First-principles data

* orthorhombic TaVPt$_{6}$ in Cmmm, (001)-plane biaxial strain: +2.4%: r2SCAN+D3(BJ) volume 15.5 Å³/atom
* orthorhombic TiIr in Cmmm: PBEsol+DMFT largest lasting moment of a d shell in the paramagnet 0.109 μB, largest instantaneous moment of a d shell 1.567 μB, mass enhancement of the quasiparticles 1.116